Calculated properties

formula  symmetry  method  remark  result
Tl3In2I5  C2/m  r²SCAN  -  calculated bandgap energy 1.93 eV
Cu2 Mg1 Mo1  P4/mmm, #123  HISS  -  calculated bandgap energy 0.00 eV
Na2 Sb1 Te4 Y1  P2/m, #10  r²SCAN  -  ΔHf -1.06 eV atom⁻¹
magnesium selenide  R3m, #160  GGA-PBEsol  -  Hill-averaged shear modulus GH 14.78 GPa; VRH-averaged elastic modulus E 40.22 GPa; single-crystal elastic constant C11 70.02 GPa; single-crystal elastic constant C12 40.76 GPa; single-crystal elastic constant C13 34.78 GPa
K2HfWO6  Fm-3m  LAK  doubtful  me* 0.53 m_0
Hf1 S6 Sn1 Zr1  R3, #146  rVV10  doubtful: the gap is so narrow that the bands may be inverted  directional harmonic mean hole mass ⟨1/mh*⟩⁻¹ 0.677 m_0
ZnSiO3  R32  r²SCAN  -  frequency of the lowest Γ-point optical mode (negative values denote imaginary frequencies) 90.61 cm⁻¹; direction-averaged lattice contribution to the thermal conductivity at 300 K 7.498 W m-1 K-1; in-plane (⊥ c) lattice thermal conductivity at 300 K 6.941 W m-1 K-1; κl,avg (300 K, no isotope scattering) 7.612 W m-1 K-1
In2Ga3As3P2  R3m  r2SCANh  -  calculated bandgap energy 0.92 eV
Au2 Hg1 Pb1 Te4  I-42m, #121  HSE  -  ΔHf -0.13 eV atom⁻¹
Au1 Ti1 Zn2  F-43m, #216  GGA-PBEsol  -  DOS within ~0.2 eV of EF 0.496 states/eV per atom; mean magnitude of the group velocity on the Fermi surface 4.042 10⁵ m/s; Hill-averaged shear modulus GH 29.81 GPa; VRH-averaged elastic modulus E 83.41 GPa; single-crystal elastic constant C11 145.7 GPa; single-crystal elastic constant C12 134.2 GPa
Ge2 Mg1 S2 Se1  I4/mmm, #139  GGA-PBEsol  -  average volume per atom 19.5 A^3/atom
Ca1 F6 Sr2  Immm, #71  SevenNet-0 (machine-learned potential)  -  average volume per atom 15.9 A^3/atom